{"formula": "Rb2MgCl2I2", "sg": "I4/mmm", "case": "(100) surface, 12.7 Å film", "xc": "WC", "remark": "doubtful: it includes the strain energy of another functional's geometry", "surface energy per unit area [J/m2]": 0.19}
{"formula": "Zr4Hf3N7", "sg": "C2/m", "case": "neutral Hf vacancy (site 1 of 2), 42-atom supercell", "xc": "r2SCAN+SOC", "DOS within ~0.4 eV of E_F [states/eV per atom]": 0.282}
{"formula": "Ga3In3As2Sb4", "sg": "Pmm2", "case": "Al-on-Ga substitution (site 1 of 3), 1 out of 6", "xc": "PET-OMAD-S+D3(BJ) (machine-learned potential)", "substitution energy [eV]": 0.08}
{"formula": "MnB2GeO6", "sg": "R-3", "xc": "PBEsol+DMFT", "maximum long-time d-shell magnetic moment in the paramagnetic phase [Bohr magnetons]": 4.876, "largest instantaneous d-shell magnetic moment [Bohr magnetons]": 4.888}
{"formula": "GaIrY(001) surface", "sg": "Pnma", "case": "7.7 Å thick", "xc": "HSE03", "calculated energy band gap [eV]": 0.00}
{"formula": "WSc15Si32", "sg": "P1", "xc": "r2SCAN+SOC", "DOS within ~0.4 eV of E_F [states/eV per atom]": 0.340}
{"formula": "Pb5SSe3Te", "sg": "Cm", "case": "neutral Se vacancy (site 2 of 3), 30-atom supercell, elemental reference states", "xc": "PET-OMat-S (machine-learned potential)", "E_f [eV]": 2.14}
{"formula": "AlPtTi", "sg": "P6_3/mmc", "xc": "r2SCAN meta-GGA", "DOS within ~0.4 eV of E_F [states/eV per atom]": 0.680}
{"formula": "Cu2Pd3W", "sg": "P4/mmm", "xc": "MACE-MPA-0 (machine-learned potential)", "bulk elastic modulus [GPa]": 166}
{"formula": "La2Pt4ZnGa3", "sg": "P-4m2", "case": "neutral Pt vacancy (site 3 of 3), 30-atom cell, from the pure elements", "xc": "r2SCAN+SOC", "remark": "doubtful: it includes the strain energy of another functional's geometry", "E_f [eV]": 2.36}
{"formula": "Mg4SrBa3", "sg": "P4/mmm", "xc": "r2SCAN meta-GGA", "DOS within ~0.4 eV of E_F [states/eV per atom]": 0.929}
{"formula": "LaSc2In3", "sg": "P4/mmm", "case": "(110) surface, 10.2 Å film", "xc": "DFT (PBEsol)", "surface energy per unit area [J/m2]": 1.00}
{"formula": "Nb2BaO6", "sg": "Pbam", "xc": "r2SCAN meta-GGA", "remark": "doubtful", "directionally averaged hole effective mass (harmonic mean) [m_0]": 1.882}
{"formula": "Pd4PtTa2(100) surface", "sg": "C2/m", "case": "13.3 Å thick", "xc": "r2SCAN+rVV10+SOC", "DOS within ~0.2 eV of E_F [states/eV per atom]": 0.568}
{"formula": "LuBiO3", "sg": "Cc", "case": "Sb substituting for Bi (3-fold site), 1 in 8", "xc": "SevenNet-l3i5 (machine-learned potential)", "remark": "doubtful", "substitution energy [eV]": -0.20}
{"formula": "ZrS2Br2", "sg": "C2/m", "case": "freestanding sheet, 3-layer-thick film", "xc": "rVV10", "E_vac − E_CBM [eV]": 4.79}